Calculated properties

Cl on O's site next to Ga on Zr's site in monoclinic ZrO2 [P21/c] (charge +1, spin 1/2, on the O site with 3 Zr at a mean 2.09 Å, about C1 symmetry, nucleus: Zr with 7 O at 2.06 to 2.37 Å, 2.11 Å from the atom with the most spin) was studied in r2SCAN on HSE06 geometries (remark: this charge is never the stable one; the isotropic part lacks core polarization; in a test radical the isotropic part was over 25% off the all-electron value), where its axial ⁹¹Zr hyperfine coupling b (A∥ = a + 2b) equals 0.42 MHz.